{"compound": "amorphous HfO2, initial OH coverage 6.7 nm⁻², adsorbed HF amount 6.7 nm⁻²", "system": "1.20 nm^2 surface supercell", "method": "r²SCAN+rVV10", "remark": "a rebuilt layer, which a real surface needn't reach; one patch of a glass that a learned potential made", "mean Bader charge before the modification (surface Hf bonded to 1 F of the added atoms) [e]": 2.71, "mean Bader charge after the modification (surface Hf bonded to 1 F of the added atoms) [e]": 2.74, "mean length of the intact back bonds to O before the modification (surface Hf bonded to 1 F of the added atoms) [Å]": 2.135, "mean length of the intact back bonds to O after the modification (surface Hf bonded to 1 F of the added atoms) [Å]": 2.139}